{"formula": "amorphous Hf89Y11 oxide", "xc": "r2SCAN+rVV10", "remark": "a learned potential made the glass", "harmonic lattice specific heat CV at 500 K [kJ/(kg K)]": 0.329, "harmonic lattice specific heat CV at 600 K [kJ/(kg K)]": 0.340}
{"formula": "a-Ni–Si (80 at.% Ni and 20 at.% Si)", "xc": "r2SCAN", "remark": "a learned potential made the glass; some cells are partly ordered", "harmonic lattice specific heat CV at 500 K [kJ/(kg K)]": 0.456, "harmonic lattice specific heat CV at 600 K [kJ/(kg K)]": 0.462}
{"formula": "In0.5Hf0.27Si0.17Ge0.06Ox glass", "xc": "r2SCAN+rVV10", "remark": "a learned potential made the glass", "harmonic lattice specific heat CV at 100 K [kJ/(kg K)]": 0.155, "harmonic lattice specific heat CV at 150 K [kJ/(kg K)]": 0.227, "harmonic lattice specific heat CV at 200 K [kJ/(kg K)]": 0.282, "harmonic lattice specific heat CV at 250 K [kJ/(kg K)]": 0.324, "harmonic lattice specific heat CV at 300 K [kJ/(kg K)]": 0.356, "harmonic lattice specific heat CV at 400 K [kJ/(kg K)]": 0.398}
{"formula": "amorphous Ti50Bi45Ge5 oxide", "xc": "r2SCAN+rVV10", "remark": "a learned potential made the glass", "harmonic lattice specific heat CV at 500 K [kJ/(kg K)]": 0.416, "harmonic lattice specific heat CV at 600 K [kJ/(kg K)]": 0.429}
{"formula": "melt-quenched amorphous Ge₀.₂₉Se₀.₄₆S₀.₂₅", "xc": "r2SCAN+rVV10", "remark": "a learned potential made the glass", "harmonic lattice specific heat CV at 500 K [kJ/(kg K)]": 0.369, "harmonic lattice specific heat CV at 600 K [kJ/(kg K)]": 0.373}
{"formula": "melt-quenched amorphous silicon calcium oxynitride (Ca/(Si+Ca) = 0.42, N/(N+O) = 0.18)", "xc": "r2SCAN+rVV10", "remark": "a learned potential made the glass", "harmonic lattice specific heat CV at 100 K [kJ/(kg K)]": 0.275, "harmonic lattice specific heat CV at 150 K [kJ/(kg K)]": 0.428, "harmonic lattice specific heat CV at 200 K [kJ/(kg K)]": 0.549, "harmonic lattice specific heat CV at 250 K [kJ/(kg K)]": 0.646, "harmonic lattice specific heat CV at 300 K [kJ/(kg K)]": 0.723, "harmonic lattice specific heat CV at 400 K [kJ/(kg K)]": 0.834}
{"formula": "amorphous Ge39Si17Se44", "xc": "r2SCAN+rVV10", "remark": "a learned potential made the glass", "harmonic lattice specific heat CV at 100 K [kJ/(kg K)]": 0.226, "harmonic lattice specific heat CV at 150 K [kJ/(kg K)]": 0.280, "harmonic lattice specific heat CV at 200 K [kJ/(kg K)]": 0.310, "harmonic lattice specific heat CV at 250 K [kJ/(kg K)]": 0.327, "harmonic lattice specific heat CV at 300 K [kJ/(kg K)]": 0.338, "harmonic lattice specific heat CV at 400 K [kJ/(kg K)]": 0.350}
{"formula": "melt-quenched amorphous Y₀.₅₄Hf₀.₄₆O₁.₇₃", "xc": "r2SCAN+rVV10", "remark": "a learned potential made the glass", "harmonic lattice specific heat CV at 100 K [kJ/(kg K)]": 0.145, "harmonic lattice specific heat CV at 150 K [kJ/(kg K)]": 0.217, "harmonic lattice specific heat CV at 200 K [kJ/(kg K)]": 0.272, "harmonic lattice specific heat CV at 250 K [kJ/(kg K)]": 0.311, "harmonic lattice specific heat CV at 300 K [kJ/(kg K)]": 0.339, "harmonic lattice specific heat CV at 400 K [kJ/(kg K)]": 0.373}
{"formula": "melt-quenched amorphous Nb₀.₅₁Ta₀.₄₉O₂.₅", "xc": "r2SCAN+rVV10", "remark": "a learned potential made the glass", "harmonic lattice specific heat CV at 100 K [kJ/(kg K)]": 0.155, "harmonic lattice specific heat CV at 150 K [kJ/(kg K)]": 0.231, "harmonic lattice specific heat CV at 200 K [kJ/(kg K)]": 0.289, "harmonic lattice specific heat CV at 250 K [kJ/(kg K)]": 0.333, "harmonic lattice specific heat CV at 300 K [kJ/(kg K)]": 0.366, "harmonic lattice specific heat CV at 400 K [kJ/(kg K)]": 0.410}
{"formula": "melt-quenched amorphous Si–B–N (41 at.% Si, 29 at.% B and 30 at.% N, ρ = 2.800 g/cm³)", "xc": "r2SCAN+rVV10", "remark": "a learned potential made the glass", "harmonic lattice specific heat CV at 500 K [kJ/(kg K)]": 1.04, "harmonic lattice specific heat CV at 600 K [kJ/(kg K)]": 1.11}
{"formula": "melt-quenched amorphous Si₀.₆Sr₀.₂₄Ca₀.₁₆O₁.₆", "xc": "r2SCAN+rVV10", "remark": "a learned potential made the glass", "harmonic lattice specific heat CV at 500 K [kJ/(kg K)]": 0.770, "harmonic lattice specific heat CV at 600 K [kJ/(kg K)]": 0.809}
{"formula": "melt-quenched amorphous Zr₀.₇₉Ba₀.₂₁O₁.₇₉", "xc": "r2SCAN+rVV10", "remark": "a learned potential made the glass", "harmonic lattice specific heat CV at 100 K [kJ/(kg K)]": 0.178, "harmonic lattice specific heat CV at 150 K [kJ/(kg K)]": 0.268, "harmonic lattice specific heat CV at 200 K [kJ/(kg K)]": 0.336, "harmonic lattice specific heat CV at 250 K [kJ/(kg K)]": 0.385, "harmonic lattice specific heat CV at 300 K [kJ/(kg K)]": 0.419, "harmonic lattice specific heat CV at 400 K [kJ/(kg K)]": 0.462}
{"formula": "melt-quenched amorphous Si₀.₈₇C₀.₀₆O₀.₀₇ (ρ = 2.470 g/cm³)", "xc": "r2SCAN+rVV10", "remark": "a learned potential made the glass", "harmonic lattice specific heat CV at 100 K [kJ/(kg K)]": 0.284, "harmonic lattice specific heat CV at 150 K [kJ/(kg K)]": 0.448, "harmonic lattice specific heat CV at 200 K [kJ/(kg K)]": 0.573, "harmonic lattice specific heat CV at 250 K [kJ/(kg K)]": 0.662, "harmonic lattice specific heat CV at 300 K [kJ/(kg K)]": 0.726, "harmonic lattice specific heat CV at 400 K [kJ/(kg K)]": 0.806}
{"formula": "amorphous Ge32Sn14S54", "xc": "r2SCAN+rVV10", "remark": "a learned potential made the glass", "harmonic lattice specific heat CV at 500 K [kJ/(kg K)]": 0.423, "harmonic lattice specific heat CV at 600 K [kJ/(kg K)]": 0.427}
{"formula": "amorphous Si54K30P16 oxide", "xc": "r2SCAN+rVV10", "remark": "a learned potential made the glass", "harmonic lattice specific heat CV at 100 K [kJ/(kg K)]": 0.327, "harmonic lattice specific heat CV at 150 K [kJ/(kg K)]": 0.460, "harmonic lattice specific heat CV at 200 K [kJ/(kg K)]": 0.567, "harmonic lattice specific heat CV at 250 K [kJ/(kg K)]": 0.655, "harmonic lattice specific heat CV at 300 K [kJ/(kg K)]": 0.729, "harmonic lattice specific heat CV at 400 K [kJ/(kg K)]": 0.840}
{"formula": "melt-quenched amorphous Zr₀.₅La₀.₃Hf₀.₂O₁.₈₅", "xc": "r2SCAN+rVV10", "remark": "a learned potential made the glass", "harmonic lattice specific heat CV at 100 K [kJ/(kg K)]": 0.158, "harmonic lattice specific heat CV at 150 K [kJ/(kg K)]": 0.236, "harmonic lattice specific heat CV at 200 K [kJ/(kg K)]": 0.295, "harmonic lattice specific heat CV at 250 K [kJ/(kg K)]": 0.337, "harmonic lattice specific heat CV at 300 K [kJ/(kg K)]": 0.366, "harmonic lattice specific heat CV at 400 K [kJ/(kg K)]": 0.403}
{"formula": "melt-quenched amorphous Si₀.₆Y₀.₄O₁.₈", "xc": "r2SCAN+rVV10", "remark": "a learned potential made the glass", "harmonic lattice specific heat CV at 100 K [kJ/(kg K)]": 0.226, "harmonic lattice specific heat CV at 150 K [kJ/(kg K)]": 0.344, "harmonic lattice specific heat CV at 200 K [kJ/(kg K)]": 0.438, "harmonic lattice specific heat CV at 250 K [kJ/(kg K)]": 0.512, "harmonic lattice specific heat CV at 300 K [kJ/(kg K)]": 0.571, "harmonic lattice specific heat CV at 400 K [kJ/(kg K)]": 0.657}
{"formula": "melt-quenched amorphous Bi₀.₆₈Ga₀.₂₂Pb₀.₁O₁.₄₅", "xc": "r2SCAN+rVV10", "remark": "a learned potential made the glass", "harmonic lattice specific heat CV at 100 K [kJ/(kg K)]": 0.138, "harmonic lattice specific heat CV at 150 K [kJ/(kg K)]": 0.182, "harmonic lattice specific heat CV at 200 K [kJ/(kg K)]": 0.213, "harmonic lattice specific heat CV at 250 K [kJ/(kg K)]": 0.236, "harmonic lattice specific heat CV at 300 K [kJ/(kg K)]": 0.251, "harmonic lattice specific heat CV at 400 K [kJ/(kg K)]": 0.271}
{"formula": "melt-quenched amorphous Zr₀.₅₄Hf₀.₃₈Ba₀.₀₈O₁.₉₂", "xc": "r2SCAN+rVV10", "remark": "a learned potential made the glass", "harmonic lattice specific heat CV at 100 K [kJ/(kg K)]": 0.146, "harmonic lattice specific heat CV at 150 K [kJ/(kg K)]": 0.220, "harmonic lattice specific heat CV at 200 K [kJ/(kg K)]": 0.278, "harmonic lattice specific heat CV at 250 K [kJ/(kg K)]": 0.321, "harmonic lattice specific heat CV at 300 K [kJ/(kg K)]": 0.352, "harmonic lattice specific heat CV at 400 K [kJ/(kg K)]": 0.390}
{"formula": "melt-quenched amorphous Si₀.₇₅La₀.₂₅O₁.₈₇₅", "xc": "r2SCAN+rVV10", "remark": "a learned potential made the glass", "harmonic lattice specific heat CV at 500 K [kJ/(kg K)]": 0.681, "harmonic lattice specific heat CV at 600 K [kJ/(kg K)]": 0.719}
{"formula": "melt-quenched amorphous Al₀.₇₅La₀.₂₅O₁.₅", "xc": "r2SCAN+rVV10", "remark": "a learned potential made the glass", "harmonic lattice specific heat CV at 100 K [kJ/(kg K)]": 0.198, "harmonic lattice specific heat CV at 150 K [kJ/(kg K)]": 0.312, "harmonic lattice specific heat CV at 200 K [kJ/(kg K)]": 0.408, "harmonic lattice specific heat CV at 250 K [kJ/(kg K)]": 0.485, "harmonic lattice specific heat CV at 300 K [kJ/(kg K)]": 0.545, "harmonic lattice specific heat CV at 400 K [kJ/(kg K)]": 0.627}
{"formula": "amorphous Ni50B30Ta20", "xc": "r2SCAN", "remark": "a learned potential made the glass", "harmonic lattice specific heat CV at 500 K [kJ/(kg K)]": 0.337, "harmonic lattice specific heat CV at 600 K [kJ/(kg K)]": 0.344}
{"formula": "melt-quenched amorphous C (ρ = 2.3 g/cm³)", "xc": "r2SCAN+rVV10", "remark": "a learned potential made the glass", "harmonic lattice specific heat CV at 100 K [kJ/(kg K)]": 0.128, "harmonic lattice specific heat CV at 150 K [kJ/(kg K)]": 0.273, "harmonic lattice specific heat CV at 200 K [kJ/(kg K)]": 0.438, "harmonic lattice specific heat CV at 250 K [kJ/(kg K)]": 0.605, "harmonic lattice specific heat CV at 300 K [kJ/(kg K)]": 0.765, "harmonic lattice specific heat CV at 400 K [kJ/(kg K)]": 1.05}
{"formula": "amorphous Ni54Ti27Hf19", "xc": "r2SCAN", "remark": "a learned potential made the glass", "harmonic lattice specific heat CV at 500 K [kJ/(kg K)]": 0.310, "harmonic lattice specific heat CV at 600 K [kJ/(kg K)]": 0.312}